DFT results

crystal  space group  theory  result
La2MnSnSe5  Cmc2_1  r2SCAN+rVV10  field gradient Vzz (Mn) 1.73 ×10²¹ V/m²; field gradient's asymmetry (Mn) 0.80; quadrupole coupling size (Mn) 13.8 MHz; highest NQR line (Mn) 3.76 MHz; field gradient Vzz (Sn) -9.33 ×10²¹ V/m²; field gradient's asymmetry (Sn) 0.02
Sr2La2Mn4O11  I4/mmm  HSE  calculated least direct gap 1.67 eV
ThRe4Si2  Pnnm  r²SCAN  resistivity times mean free path along worst axis 97.9 ×10⁻¹⁶ Ω m²
ordered BaMg0.75Zn0.25  P4/mmm  r²SCAN  interband ε2 (3 eV) 6.7; interband ε2 (5 eV) 2.1
La2Rh3PdGa4  P-4m2  r²SCAN  elastic constant (C11) 151 GPa; elastic constant (C12) 101 GPa; elastic constant (C13) 109 GPa; elastic constant (C33) 159 GPa; elastic constant (C44) 35.0 GPa; elastic constant (C66) 22.4 GPa
Yb2MgRuO6  R-3  r2SCAN shifted to the HSE06 gap  onset of direct absorption at 10 per μm 1.89 eV; efficiency of an ideal solar cell 0.5 μm thick by direct absorption 23.8 %
YMnInTe3  P21/m  r2SCAN+rVV10  calculated least direct gap 1.25 eV; calculated band gap with spin-orbit coupling 0.70 eV
Y8PdCu2  C2/m  r²SCAN  elastic constant (C46) 2.8 GPa